With r²SCAN, we obtain for Li2O2 (space group C2/m, No. 12) a Li RMS displacement per axis at 298 K of 0.109 Å and an O RMS displacement per axis at 298 K of 0.095 Å. With r²SCAN+U, we obtain for Al2NiO4 (space group P4_122, No. 91) a Ni RMS displacement per axis at 298 K of 0.057 Å, an Al RMS displacement per axis at 298 K of 0.056 Å and an O RMS displacement per axis at 298 K of 0.062 Å. Calculations on BaSr5O6 (space group C2/m) with r²SCAN yield a Ba RMS displacement per axis at 298 K of 0.083 Å, a Sr RMS displacement per axis at 298 K of 0.081 Å and an O RMS displacement per axis at 298 K of 0.093 Å. Calculations on MnFeGaO4 (space group Imma) with r²SCAN+U yield a Mn RMS displacement per axis at 298 K of 0.073 Å, a Fe RMS displacement per axis at 298 K of 0.069 Å, a Ga RMS displacement per axis at 298 K of 0.066 Å and an O RMS displacement per axis at 298 K of 0.073 Å.